Calculated properties

Y8AuGe5 (I-4) by rev-vdW-DF2 -> density of states within about 0.4 eV of the Fermi energy 0.575 states/eV per atom
Y3IrAl3SnGe (P3), neutral Al vacancy, 27-atom cell by rev-vdW-DF2 -> density of states within about 0.4 eV of the Fermi energy 0.356 states/eV per atom
Hf3N2O3 (Cmc21, #36), substitutional sulfur on the nitrogen site (3-fold site), 1 in 8 by r²SCAN+D3(BJ) (remark: doubtful: it includes the strain energy of another functional's geometry) -> energy of substitution 1.92 eV
Ga6AlAsSb6 (R3m, #160), neutral antimony on the gallium site (site 2 of 6), 42-atom cell by r2SCAN -> mean radial displacement of the defect's first coordination shell (positive outward) 0.275 Å, largest atomic shift in the host crystal 0.328 Å
Hf2Co6B, (111) film, about 9 Å thick (on the ordered crystal's own axes), with Fe for the outermost Co by PBEsol -> E_vac − E_F 4.94 eV
Nb4NiGa (P4/mcc, #124), neutral gallium monovacancy, 24-atom cell by HSE06 -> density of states within about 0.4 eV of the Fermi energy 0.710 states/eV per atom
MoVSeTe3 (C2/m, #12) by HSE06 -> density of states within about 0.4 eV of the Fermi energy 0.415 states/eV per atom
Zr2Ni4GaSb(10-10) surface (P-3m1, #164), 3.6 Å film by r2SCAN -> E_vac − E_F 3.59 eV